Calculations on the oxygen recoil atom in IGZO (layered, Ga/Zn-ordered structure, axes b < a < c, bonded to 3 In and 1 Zn, 182-atom cell at 0 K, kicked along [-0.12 -1 0.98], 48° from pointing at a bonded neighbour, on a line that passes 0.6 Å from the Ga atom 4.5 Å ahead) with r²SCAN molecular dynamics (remark: this method missed its lab check in oxides; may be off, as a trajectory didn't conserve energy well; from the kinematics of one head-on collision with a free atom) yield a kinematic threshold energy E$_{th}$ of incident H ions for any lasting lattice damage of 67.3 eV, a kinematic threshold energy E$_{th}$ of incident He ions for any lasting lattice damage of 23.4 eV, a kinematic threshold energy E$_{th}$ of incident B ions for any lasting lattice damage of 15.6 eV, a kinematic threshold energy E$_{th}$ of incident F ions for any lasting lattice damage of 15.1 eV, a kinematic threshold energy E$_{th}$ of incident Ar ions for any lasting lattice damage of 18.4 eV and a kinematic threshold energy E$_{th}$ of incident As ions for any lasting lattice damage of 25.9 eV.

With HSE06 on r²SCAN geometries, we obtain for an O atom (bonded to 2 In and 1 Zn at 1.93 to 2.10 Å) in non-crystalline In–Ga–Zn oxide with [In]:[Ga]:[Zn] = 4:1:1 (defect-free, quenched sample 7) (remark: such values missed their lab check; a learned potential made the glass) a ¹⁷O QCC (C_Q) of 4.94 MHz.

With PBEsol on HSE06 geometries, we obtain for interstitial H (charge +1; 1.4 Å into the Al0.25Ga0.75N from the interface at the metal face (0001) of Al0.25Ga0.75N; nearest its centre are H at 0.0 Å, N at 1.0 Å and Ga at 2.0 Å) in a stack of Al$_{0.25}$Ga$_{0.75}$N capped with Si$_{3}$N$_{4}$ on its polar surfaces (remark: atoms' shifts narrowly missed their lab check; one small model of the interface) an initial-state N 1s XPS shift produced by the defect at a single atomic site 1.0 Å from its center of 0.81 eV, an initial-state Ga 2p XPS shift produced by the defect at a single atomic site 2.0 Å from its center of 1.32 eV, an initial-state Ga 2p XPS shift produced by the defect at a single atomic site 2.3 Å from its center of 0.42 eV, an initial-state Ga 2p XPS shift produced by the defect at a single atomic site 2.4 Å from its center of 0.45 eV, an initial-state N 1s XPS shift produced by the defect at a single atomic site 2.4 Å from its center of 0.62 eV and an initial-state Al 2p XPS shift produced by the defect at a single atomic site 2.6 Å from its center of 0.47 eV.

Calculations on interstitial H near the interface of SiO2 on relaxed Si0.25Ge0.75(001) (0.4 Å into the Si0.25Ge0.75 from interface 1, bonded to 2 Si at charge +1, bonded to 1 Si at charge -1) with r2SCAN meta-GGA (remark: one site in one model; shallow levels aren't counted; its rebonding leaves an atom further out short of a bond) yield a thermodynamically stable charge state for E$_{F}$ at the Si$_{0.25}$Ge$_{0.75}$ valence band maximum of 1 e and a stable charge state at the CBM of Si$_{0.25}$Ge$_{0.75}$ of -1 e.

With r2SCAN meta-GGA, we obtain for an O atom (bonded to 1 In and 3 Zn; 2.81 Å from the defect) at an O vacancy with one H 3.2 Å away (charge -1; as H on metal; the missing O was bonded to 4 Zn; the metals nearest to the vacant site are Zn at 1.5 Å, Zn at 1.6 Å, Zn at 2.0 Å, Zn at 2.7 Å and Zn at 3.2 Å) in a-In-Zn-O (cation ratio In:Zn = 1:3) (remark: not checked against measurements; a learned potential made the glass; it may ionize in a larger cell; metals trap two of the electrons, and in HSE06 such forms are almost never as stable as charge +1; without the cell's charged background, about 0.2 eV higher per unit of positive charge; with the core hole its sign may differ) an initial-state O 1s core-level binding energy shift relative to the O average in the defect-free film of 0.10 eV and an O 1s binding energy shift in the initial-state approximation, relative to the same atom without the defect of -0.06 eV.

With r²SCAN+rVV10, we obtain for an isolated slab with 6 metal-atom layers built from bulk P42/nmc Hf$_{0.5}$Zr$_{0.5}$O$_{2}$ in the (101) orientation (indexed on a 3.6 × 3.6 × 5.2 Å cell, Hf and Zr in alternate planes, bare, doped with 2 Sc for Hf and 1 O vacancy per 45 Å² cell, dopants in the outermost cation layer) (remark: this method missed its lab check; the doped film is only metastable; the doped film is only metastable with the dopants in the middle; includes a rearrangement of a face with the dopants in the middle) a segregation energy from the film center, negative if favorable of -0.518 eV per Sc.

Calculations on $\mathrm{N_{O}}$-$\mathrm{V_{In}}$ in bixbyite indium oxide in Ia$\bar{3}$ (charge 0, spin 1, on the In site with 6 O at a mean 2.19 Å, about C1 symmetry) with HSE06 hybrid DFT (remark: such values missed their lab check; not corrected for spin contamination) yield a spin-spin dipolar zero-field splitting parameter D of 33186 MHz and an absolute value of the rhombic ZFS parameter E (spin-spin part) of 358 MHz.

Calculations on Hg on Ge's site in rutile GeO2 in P42/mnm (charge -1, spin 1/2, about D2h symmetry, nucleus: Ge with 6 O at 1.83 to 1.94 Å, 2.93 Å from the atom with the most spin, mean of 2 alike) with DD-PBE0 on HSE06 geometries (remark: the isotropic part lacks core polarization) yield a ⁷³Ge isotropic HF parameter a of 9.20 MHz and a ⁷³Ge dipolar hyperfine constant T (A∥ = a$_{iso}$ + 2T) of -0.17 MHz.

With PBEsol on HSE06 geometries, we obtain for $\mathrm{Tc_{Al}}$ in wurtzite aluminum nitride in P6$_{3}$mc (charge -2, spin 2, about Cs symmetry, nucleus: Al with 4 N at 1.87 to 1.90 Å, 5.09 Å from the atom with the most spin, mean of 2 alike) (remark: the sign means little, as η is near 1) an aluminum-27 nuclear quadrupole coupling eQV_zz/h of -2.08 MHz.

With harmonic transition-state theory on RPBE//rev-vdW-DF2, we obtain for the reaction Rh(EtCp)(chd)* → Rh(EtCp)* + chd* on Rh(111) precovered with 5.7 NH per nm² (1.57 nm² cell, chd: 1,3-cyclohexadiene) (remark: the path may rise further; a lower path may have been missed; only an estimate, as no saddle converged; may be too fast, as any rise to the separated fragments isn't counted) a log10(s$_{r}$) at 300 °C, with s$_{r}$ the reactive sticking coefficient without blocking by the layer of -24.9.

Calculations on magnesium replacing niobium at the pure screw (1/2)⟨111⟩ dislocation in niobium in Im$\bar{3}$m (Burgers vector 1/2⟨111⟩, line along ⟨111⟩, one defect per 8.5 Å of line) with r²SCAN on PBEsol geometries (remark: this method missed its lab check in other metals) yield an E$_{b}$ to the dislocation, positive if attractive of 0.01 eV.

With optB88-vdW//rev-vdW-DF2, we obtain for the reaction CH3C* → CH3* + C* on Al-terminated D023-ZrAl3(110) (remark: not checked against measurements) a Δ$_{r}$E for separately adsorbed species of 0.22 eV.

With r²SCAN molecular dynamics, we obtain for one impact of a neutral 25 eV Ar atom on hydroxylated monoclinic HfO$_{2}$ ($\bar{1}$11) with terminal and bridging OH densities of 2.3 and 2.3 nm⁻², after substitution of Cl for OH at 4.6 nm⁻² (incident along the normal, on a line that passes 0.71 Å from Cl 1.5 Å above the top and 0.86 Å from Hf 0.8 Å below the top, slab at 0 K, depths below the host's highest atom, negative above it) (remark: one trajectory, not a mean) a projectile kinetic energy E$_{k}$ at time 1.2 fs of 25.01 eV, a projectile kinetic energy E$_{k}$ at time 7.1 fs of 24.91 eV, a projectile kinetic energy E$_{k}$ at time 13 fs of 23.93 eV, a projectile kinetic energy E$_{k}$ at time 19 fs of 18.77 eV, a projectile kinetic energy E$_{k}$ at time 24.2 fs of 10.71 eV and a projectile kinetic energy E$_{k}$ at time 27.2 fs of 7.59 eV.

Calculations on the reaction HI* → H* + I* on Ir(111) precovered with 1.9 hfac per nm² (1.61 nm² cell, hfac: hexafluoroacetylacetonate) with harmonic transition-state theory on rev-vdW-DF2 (remark: this method missed its lab check on clean surfaces' barriers; the saddle is mainly another motion than the bond's breaking) yield a lg(k$_{fwd}$/s⁻¹) at 200 °C of 12.2, a lg(k$_{fwd}$/s⁻¹) at 300 °C of 12.3, a lg(k$_{fwd}$/s⁻¹) at 400 °C of 12.3 and a log10 of the backward rate constant in site⁻¹ s⁻¹ at 300 °C and unit coverages of -0.6.

Calculations on a Cl atom (bonded to 3 Ta of the surface; one of 4 alike) of reacted MoCl5 (split into Mo (on Ta) and 5 × Cl (on Ta)) on bare Ta(110) (coverage 0.81 per nm²) with r²SCAN on r²SCAN+rVV10 geometries (remark: other products may be lower) yield an initial-state Bader charge of Cl (no core hole) of -0.72 e, a Bader charge on Cl in the core-hole state, including the charge of the hole of -0.16 e and a change in adsorbate Bader electron population from the ground state to the core-hole state (overestimates electron transfer) of 0.55.

Calculations on gaseous SiH2FBr (name: bromofluorosilane) with binary-encounter-Bethe (BEB) theory on Hartree-Fock orbitals with an ωB97M-V threshold (remark: this method missed its lab check) yield a σ$_{max}$ (total electron-impact ionization) of 7.93 Å².

With DD-r²SCAN, we obtain for $\mathrm{Ta_{i}}$ in α-alumina (net spin 1 μB at charge 0 and 2 μB at charge -1, in a metastable form at charge 0) (remark: one charge is never the lowest (negative U); the spin is unsure; one vibration describes it poorly; from an extrapolated curve; such values missed their lab check) a mean number of phonons emitted (Huang–Rhys factor) on relaxing in charge state -1 from the charge 0 geometry of 53.

Calculations on the reactant complex of the gas-phase ligand exchange Cu(acac)2 + Al(CH3)3 → Cu(acac)(CH3) + Al(acac)(CH3)2 (doublet; acac: acetylacetonate) with ωB97X-D3(BJ) yield a r(Al–O) for the bond made in the reaction of 1.96 Å and an aluminum-oxygen bond order from Mayer analysis for the bond that the reaction forms of 0.39.

Calculations on Sb on Cd's site in zinc-blende CdTe in F-43m (net spin 0 μB at charge +1 and 1 μB at charge 0) with HISS + one-dimensional multiphonon theory with HSE06 coupling (remark: one vibration describes it poorly; other routes probably dominate; such values missed their lab check badly, and real capture can be far faster) yield a direct non-radiative multiphonon capture cross-section for electrons at room temperature, defect initially in charge state +1 of 4.1e-15 cm².

Calculations on the band of the antisymmetric deformation of CH3 bonded to two Si (the lower in wavenumber of 2 such; one mode per cell) at the reacting site after the step SiMe3(NMe2) → SiMe3* + NMe2* on clean β-Si$_{3}$N$_{4}$(0001) slab (1.5 nm² cell) with r²SCAN+rVV10 (remark: such values missed their lab check in r2SCAN+rVV10; the product may have lower forms) yield a ν̃_harm of 1336 cm-1 and a harmonic wavenumber ν̃ of the deuterated analogue (D instead of H) of 975 cm-1.

With HSE06 on r²SCAN geometries, we obtain for an In atom (bonded to 5 O; to 4 O without the defect; 2.99 Å from the defect) at an O vacancy (charge 0; the missing O was bonded to 1 In and 3 Zn; nearest metals Zn at 1.7 Å, Zn at 1.8 Å, In at 2.2 Å, Zn at 2.7 Å and In at 3.0 Å) in amorphous In-Zn oxide (In:Zn = 1:2) (remark: such values missed their lab check, which had only other elements; a learned potential made the glass; it may ionize in a larger cell; includes a lasting rearrangement of the glass) a ¹¹⁵In NQCC (C_Q) of -304 MHz.

With DD-PBE0 on r²SCAN geometries, we obtain for an extra Rh atom in amorphous Zr2Al2O7 (charge 0, mean over cells' lowest sites) (remark: not checked against measurements; a learned potential made the glass) a solution energy (atomic Rh reference) of -1.65 eV.

With HSE06 hybrid DFT, we obtain for Si on Zr's site next to Sr on Zr's site in monoclinic ZrO2 in P21/c (charge -1, spin 1/2, about C1 symmetry, nucleus: O with 1 O at 2.11 Å and 3 Zr at 2.17 to 2.27 Å, with the most spin) (remark: this charge is never the stable one) an integrated p spin density inside the atomic PAW sphere of 0.563 electrons.

Calculations on rutile-phase TiO$_{2}$ containing 1 Dy in place of Ti and 1 F in place of O per 16 formula units (lowest arrangement found, stress-free, space group Cm, the ideal rutile cell's axes a ≤ b) with PBEsol on r²SCAN+rVV10 geometries (remark: not checked against measurements; the rutile cell can't hold a distortion that may lower it) yield an average Born effective charge of O along the a axis of -2.94 e, a ⟨Z*$_{bb}$⟩ of O of -2.93 e, a site-averaged BEC of O along c of -3.61 e, an average Born effective charge of F along the a axis of -1.61 e, a ⟨Z*$_{bb}$⟩ of F of -1.64 e and a site-averaged BEC of F along c of -1.82 e.